At the GGA-PBEsol level, Bi3 Mn1 Ni2 S6 (C2/m) shows an E_form of -0.36 eV/atom. At the r²SCAN level, B2 Ba1 Be2 Cd1 F2 O6 (P3̄) shows an E_form of -2.94 eV/atom. At the HSE level, In8 Ni1 Sc2 (P4/mmm) shows a D(E) averaged from about 0.4 eV below to about 0.4 eV above E_F of 0.343 states/eV per atom. At the HSE level, Ni2Cu7 (Immm) (remark: doubtful: it includes the strain energy of another functional's geometry) shows an E_form of 0.08 eV/atom.